{"compound": "reaction Rh(EtCp)(cod)(g) + 30 HCOOH(g) → Rh(s) + 45 CO(g) + 51/2 H2(g) + 15 H2O(g)", "system": "cod: 1,5-cyclooctadiene", "method": "rev-vdW-DF2", "remark": "this method missed its lab check, putting depositions too far uphill", "electronic energy of reaction [eV]": 49.79, "free energy change of the reaction at 200 °C, 1 bar of each gas [eV]": 4.92, "free energy change of the reaction at 300 °C, 1 bar of each gas [eV]": -2.81, "free energy change of the reaction at 400 °C, 1 bar of each gas [eV]": -10.56}
{"compound": "WSi2", "space_group": "I4/mmm", "system": "He trapped at a vacancy of Si, He next to 9 Si and 5 W, including the vacancy's formation, He taken from He gas, removed Si referred to the pure element", "method": "PBEsol on rescaled r2SCAN geometries", "remark": "not checked against measurements; vacancy energies converge slowly with the cell's size in this crystal", "E_sol (no ZPE) [eV]": 4.08, "solution energy including r2SCAN zero-point energy [eV]": 4.18}
{"compound": "Co(tmeda)(CH3)Cl* + H* → Co(tmeda)Cl* + CH4* on the Co(0001) surface", "system": "tmeda: tetramethylethylenediamine", "method": "RPBE//rev-vdW-DF2", "remark": "the barrier may be far too high, as the path may not begin at the reactant's lowest pose; only an estimate, as no saddle converged; further bonds break past the saddle", "energy barrier measured from the isolated adsorbed reactants [eV]": 1.46}
{"compound": "reaction Al(C2H5)(hfac)* → Al(hfac)* + C2H5* on Al/Cu-terminated η2-CuAl(001) (axes b < c < a)", "system": "hfac: hexafluoroacetylacetonate", "method": "harmonic transition-state theory on rev-vdW-DF2", "remark": "this method missed its lab check on barriers", "log10 of the forward rate constant in s⁻¹ at 200 °C": -4.0, "log10 of the forward rate constant in s⁻¹ at 300 °C": -1.1, "log10 of the forward rate constant in s⁻¹ at 400 °C": 0.9, "lg(k_rev/s⁻¹) at 300 °C, site-normalised, unit coverages": 3.3}
{"compound": "GaN (P63mc) with Ti on 2.78% of the Ga sites (1.2×10²¹ cm⁻³)", "system": "periodic array of neutral dopants, at the undoped r2SCAN lattice, site symmetry m, no spin-orbit coupling", "method": "HSE06 on r2SCAN geometries", "remark": "not checked against measurements; another form is close in energy, and other methods may prefer it", "CB group velocity divided by that of the pristine host, corrected for supercell folding and taken at the level one electron per impurity atom would reach": 0.97, "conduction-band unfolding weight at the nominal Fermi energy for one electron per impurity [%]": 95, "Ti character of the conduction band at the Fermi level corresponding to one electron per dopant [%]": 3.0, "wavefunction weight of the undoped conduction band on the replaced atom, at the nominal Fermi level for one electron per impurity atom [%]": 1.0}
{"compound": "clean monoclinic HfO2(001) substrate after CO2 adsorption", "system": "molecularly adsorbed at 0.95 per nm²", "method": "ωB97M-V//r2SCAN+rVV10", "remark": "the surface is metastable, as it has a lower form", "binding energy to the surface (negative if bound) [eV]": -2.34}
{"compound": "charge-compensated Sr-doped tetragonal Hf0.25Zr0.75O2 (P42/nmc) with Sr on 6.25% of cation sites and vacancies on 3.12% of O sites", "system": "relaxed lattice parameters and positions (zero stress), one Zr23Hf7Sr2O62 SQS, no configurational averaging", "method": "r2SCAN+rVV10", "remark": "not checked against measurements; the tetragonal cell is distorted, and is tetragonal only on average; nearer to cubic than to tetragonal", "pseudocubic short-axis length [angstrom]": 5.125, "second-longest pseudocubic lattice parameter [angstrom]": 5.133, "pseudocubic long-axis length [angstrom]": 5.152}
{"compound": "amorphous indium gallium zinc oxide with an atomic ratio of In:Ga:Zn = 2:3:1", "system": "O atom (bonded to 3 Ga; 2.57 Å from the defect) at an O vacancy holding one H (charge +1; as H on metal; the missing O was bonded to 2 Ga and 1 Zn; nearest metals Ga at 1.7 Å, Ga at 1.7 Å, Zn at 2.6 Å, Ga at 3.5 Å and Zn at 3.5 Å)", "method": "DFT (r2SCAN)", "remark": "not checked against measurements; a learned potential made the glass; includes a lasting rearrangement of the glass; without the cell's charged background, about 0.2 eV higher per unit of positive charge; with the core hole its sign may differ", "initial-state O 1s core-level shift (CLS) from the mean O binding energy in the defect-free film [eV]": 0.16, "O 1s binding energy shift in the initial-state approximation, relative to the same atom without the defect [eV]": -0.14}